Compound	Symmetry	System	Method	Remark	Result
a-SiO2 with 4.1 surface OH sites per nm²	-	band of the Hf-O stretch of OH bonded to Hf (the lower in wavenumber of 2 such; one mode per cell) at the reacting site before the step O-H* + O-Hf(OH)3* → (O)2Hf(OH)2* + H2O (earlier: HfCl4 binds at O-H and loses Cl as HCl, then H2O replaces the grafted group's Cl with OH, releasing HCl (three times)), in-plane cell area of 1.5 nm²	rev-vdW-DF2	not checked against measurements; one small patch, and a learned potential made the glass	absolute IR intensity A per cell (E-field perpendicular to the surface) 6.7 km/mol
amorphous InGaO_x (In/Ga = 1/2)	-	O atom (bonded to 2 In and 1 Ga; 2.13 Å from the defect) at an O vacancy with one H 4.3 Å away (charge +1; as H on metal; the missing O was bonded to 1 In and 2 Ga; the metals nearest to the vacant site are Ga at 1.9 Å, In at 2.0 Å, Ga at 2.3 Å, In at 2.9 Å and Ga at 3.5 Å)	r2SCAN meta-GGA	such values missed their lab check; a learned potential made the glass	¹⁷O QCC (C_Q) 3.96 MHz; EFG tensor asymmetry 0.52
amorphous GaZnO_x (Ga/Zn = 1/5)	-	O atom (bonded to 4 Zn at 1.93 to 1.98 Å), defect-free, melt-quenched sample 4	r2SCAN meta-GGA	such values missed their lab check; a learned potential made the glass	¹⁷O QCC (C_Q) 1.59 MHz; EFG tensor asymmetry 0.56
hydroxylated (001) surface of monoclinic ZrO2, with bridging OH at 7.5 nm⁻²	-	etch step *Zr + *OH + HF(g) + HF(g) → *Zr-F + HF(g) + H2O(g) (HF turning OH into H2O, with a second HF as the proton's relay), simulation cell of 1.07 nm²	r²SCAN+rVV10	not checked against measurements; no saddle was found; the barrier from the intact adsorbed state is unknown	barrier height above the first point on the reaction path 0.00 eV
3C-SiC	F-43m	Co_i center, defect conc. 1E20/cm3, q = +1, 2 unpaired e⁻, excl. free-carrier scattering	r²SCAN + T-matrix and Boltzmann transport	this method missed its lab check on dopants that give free carriers; the defect's scattering is probably a little low; leaves out scattering by the defect's spin or reorientation; may not be converged in the phonon mesh	phonon heat conductivity at a temperature of 200 K 283 W/(m K); phonon heat conductivity at a temperature of 400 K 165 W/(m K); phonon heat conductivity at a temperature of 600 K 119 W/(m K)
reaction Co(tmeda)Cl2* + Al* → Co(tmeda)Cl* + AlCl* on Co(0001)	-	tmeda: tetramethylethylenediamine	r²SCAN+rVV10//rev-vdW-DF2	the same calculation in rev-vdW-DF2 missed its lab check; a bond is so stretched that an adsorbate may be little more than its pieces; only an estimate, as no saddle converged	energy barrier measured from the isolated adsorbed reactants 0.21 eV
uncharged aqueous species [Ru(C5H7O2)(OH)3(H2O)]	-	octahedral, triplet, ligand bound by 2 carbonyl O; ligand, in any protonation state: acetylacetonate	ωB97M-V/SMD//B3LYP-D4 with no outer waters	-	Ru partial atomic charge (IAO) 1.65 e; intrinsic atomic orbital charge on the acetylacetonate ligand -0.35 e; average IAO charge per hydroxide ligand -0.50 e; IAO charge on the water ligand 0.20 e; q_IAO(most positive H) 0.444 e; Ru spin population 1.60
amorphous InZnO_x (In/Zn = 5/1)	-	In atom (bonded to 6 O; 3.72 Å from the defect) at an O vacancy (charge +2; the missing O was bonded to 3 In; nearest metals In at 2.3 Å, In at 2.5 Å, In at 2.8 Å, In at 3.2 Å and In at 3.2 Å)	LAK on r²SCAN geometries	such values missed their lab check, which had only other elements; a learned potential made the glass	C_Q(¹¹⁵In) -153 MHz
InAlP2 (P-4m2) at a substitutional C doping level of 1.4×10²¹/cm³ (12.5% of Al positions)	-	ordered alloy, neutral dopants (periodic supercell), pristine r2SCAN lattice, site symmetry Cs, spin-orbit coupling excluded	LAK on r²SCAN geometries	not checked against measurements; another form is close in energy, and other methods may prefer it	magnetic moment per dopant atom 1 μ_B; magnetisation projected onto the C atom 0.36 μ_B; moment carried by the atoms neighbouring carbon 0.02 μ_B
reaction Cu(Me-amd)* → Cu(CH3NC(CH3)NCH2)* + H* on Al-terminated θ-CuAl2(001) precovered with 2.2 Me-amd per nm²	-	1.83 nm² cell, Me-amd: N,N'-dimethylacetamidinate	harmonic transition-state theory on rev-vdW-DF2	this method missed its lab check on clean surfaces' barriers; the surface itself rearranges; it may split as it lands; the layer has a lower arrangement that the search missed; the layer rearranges into a higher form than its reference, and a lower one may exist; may be too fast, as any rise to the separated fragments isn't counted	log₁₀ of the forward rate constant kf (s⁻¹) at 200 °C -6.0; log₁₀ of the forward rate constant kf (s⁻¹) at 300 °C -2.7; log₁₀ of the forward rate constant kf (s⁻¹) at 400 °C -0.3
atomic O adsorbed on Rh(211) precovered with 1.7 (MeCp) per nm²	-	1.78 nm² cell	rev-vdW-DF2	this method missed its lab check on clean surfaces; the layer has a lower arrangement that the search missed; the clean surface's cell may differ in width	shift in adsorption energy vs. the clean surface (positive if weaker) -0.02 eV
gas-phase ligand exchange MoO2(acac)2 + AlCl3 → MoO2(acac)Cl + Al(acac)Cl2	-	acac: acetylacetonate	ωB97M-V//ωB97X-D3(BJ)	-	Eckart tunneling correction factor for the highest transition state at 100 °C 1; Eckart tunneling correction factor for the highest transition state at 200 °C 1; Eckart tunneling correction factor for the highest transition state at 300 °C 1; Eckart tunneling correction factor for the highest transition state at 400 °C 1